Compound & Case & Functional & Remark & Result \\
\hline
Si at the Al site in the (111)-oriented Al$_3$Sc/TiN coincidence-lattice interface with N-terminated TiN & one impurity atom per 0.87 nm², near-coincidence match of 1:4 surface cells, in-plane rotation 0°, misfit accommodated by straining TiN -3.4% and -3.4% & PBEsol & not checked against measurements; an idealized interface, with no sites tried inside the TiN & segregation energy from a substitutional site in bulk Al3Sc (negative if bound) (most stable site) -0.15 eV \\
AlN(0001) with its top Al layer fully capped by NH$_2$ and NH$_3$ in a 3:1 ratio & surface N atom (bonded to 3 H and Al; accepting an H bond from N, donating an H bond to F, donating 2 H bonds to N; level with the adsorbate-free surface's top heavy atom) beside reacted HF (split into F (on Al) and H (on N)), adsorption density 1.00 nm⁻² & HSE06 ΔSCF on r²SCAN+rVV10 geometries & its lab check passed, but had no case like this; the slab has an unscreened polarization field; the slab's own field lowers the top's lines by roughly 0.55 eV against the substrate's; other products may be lower & core-level N 1s binding energy (from the vacuum level of the adsorbate-free surface, calibrated to one measured line) 404.12 eV; core-level N 1s binding-energy shift (relative to the substrate's own line) 3.36 eV \\
gas-phase dissociative electron attachment e⁻ + Si(OMe)3(OAc) → Si(OMe)3⁻ + OAc & - & ωB97M-V//ωB97X-D3(BJ) & not checked against measurements & thermochemical threshold energy at 0 K 4.02 eV \\
SnCl$_4$ on an initially clean (110) surface of NiAl & coverage 1.08 × 10¹⁴ cm⁻², molecular state & r²SCAN+rVV10 & this method missed its lab check; partly dissociated, with a bond stretched by over 18%; at best metastable, as a reacted form is lower in r2SCAN+rVV10 & adsorption energy (negative if bound) -3.16 eV \\
AlMe3 adsorbed on hydroxylated bixbyite Y2O3(111), with 3.1 bridging OH per nm² & coverage 0.52 × 10¹⁴ cm⁻², molecular state & RPBE-D3//r²SCAN+rVV10 & not checked against measurements & adsorption energy (against half a free Al2Me6 molecule) -1.93 eV \\
In-Ga-Zn oxide (amorphous, 4:2:3 metal atomic ratio) & O atom (bonded to 1 In and 2 Ga; 3.28 Å from the defect) at interstitial H (charge -1; as a hydroxyl; nearest metals Zn at 2.5 Å, Zn at 2.5 Å, In at 2.6 Å, In at 2.9 Å and In at 3.0 Å) & LAK on r²SCAN geometries & such values missed their lab check; a learned potential made the glass; it may ionize in a larger cell; metals trap two of the electrons, and in HSE06 such forms are almost never as stable as charge +1 & quadrupole coupling C_Q of ¹⁷O 4.58 MHz \\
amorphous Al2O3 with 7.2 OH per nm² & reaction C3H9Si* + H2O → C3H10OSi + H* at a full inhibitor layer of (dimethylamino)trimethylsilane (bound by SiMe3(NMe2) + H* → SiC3H9* + C2H7N; 2.7 per nm²), 1.11 nm² cell, gas at 10 Pa & transition-state theory on HSE06-D3(BJ)//r²SCAN+rVV10 & r2SCAN+rVV10 missed its lab check on layers' densities and losses; a higher saddle may lie on the way; a lower path may exist; one patch of a glass that a learned potential made; the slab has a lower form; with estimated vibrations & log10 of the rate constant of the reaction from the adsorbed state in s⁻¹ (250 °C) -4.1 \\
In-Ga-Zn oxide (amorphous, 1:3:6 metal atomic ratio) & O atom (bonded to 1 Ga and 2 Zn at 1.81 to 1.94 Å), defect-free, melt-quenched sample 4 & LAK on r²SCAN geometries & such values missed their lab check; a learned potential made the glass & quadrupole coupling C_Q of ¹⁷O 3.78 MHz \\